DFT results

formula	space group	system	theory	remark	E_stored (relaxed defect configuration) [eV]
carbon	Fd-3m, cubic	C knock-on, struck atom bonded to 4 C, 56.3 eV transferred, single event, 184 atoms per cell, 0 K, initial momentum along [-1 -0.48 0.9], 16° off the direction to a bonded atom, C lying 1.5 Å downrange at a lateral offset of 0.4 Å	HSE06 on r2SCAN geometries	not checked against measurements; run without spin, though a magnetic state lies lower	17.38
tungsten disulfide	-	S knock-on, 2H polytype, bonded to 3 W, 150-atom cell at 0 K, at r2SCAN+rVV10's lattice, kicked about 3° off the line of one of its bonds, towards that neighbour, 3° from pointing at a bonded neighbour, 47° from the c axis, on a line that passes 0.1 Å from the W atom 2.4 Å ahead, one trajectory after a recoil of 17.2 eV	HSE06 on r2SCAN geometries	not checked against measurements	6.66
alumina	-	O knock-on, corundum, CN = 4 (Al), 190 atoms, 0 K, one run with E_PKA = 32.6 eV, direction [1 -0.64 -0.36 -0.5], 54° off a PKA-to-ligand vector, impact parameter b = 0.7 Å to O 2.6 Å ahead	HSE06 on r2SCAN geometries	not checked against measurements	11.23
silica	-	O knock-on, low-quartz structure, supercell of 180 atoms at 0 K, struck atom bound to 2 Si and launched with 22.6 eV along [0.45 0.55 -1 -0.62], 48° from the vector to a bonded atom, O at forward distance 4.5 Å and lateral offset 0.6 Å, one simulation	PBEsol on r2SCAN geometries	not checked against measurements	7.32
SiGe	F-43m	recoiling Ge atom, bonded to 4 Si, 144-atom cell at 0 K, kicked along [0.17 -1 0.01], 48° from pointing at a bonded neighbour, on a line that passes 1.6 Å from the Si atom 4.3 Å ahead, one trajectory after a recoil of 18.8 eV	RPBE on r2SCAN geometries	not checked against measurements	5.50
aluminum nitride	P63mc, hexagonal	Al knock-on, wurtzite structure, bonded to 4 N, 192-atom cell at 0 K, kicked along [0.78 0.11 -0.89 -1], 52° from pointing at a bonded neighbour, on a line that passes 1.0 Å from the Al atom 4.2 Å ahead, one trajectory after a recoil of 42.8 eV	RPBE on r2SCAN geometries	not checked against measurements	11.13
SiC	F-43m	recoiling C atom, bonded to 4 Si, 184-atom cell at 0 K, kicked about 3° off [-1-1-1], 3° from pointing at a bonded neighbour, on a line that passes 0.1 Å from the Si atom 1.9 Å ahead, one trajectory after a recoil of 46.9 eV	PBEsol on r2SCAN geometries	not checked against measurements	13.80
silicon nitride	-	N knock-on, β-phase Si3N4, 20.6 eV primary knock-on atom from a site off the C_3 axes, 3-fold coordinated by Si, 182-atom simulation cell at 0 K, launched roughly 3° off [0001], 34° from head-on with a bonded neighbour, aimed to miss the N atom 2.9 Å ahead by 0.1 Å, one run	DFT-r2SCAN	not checked against measurements	6.70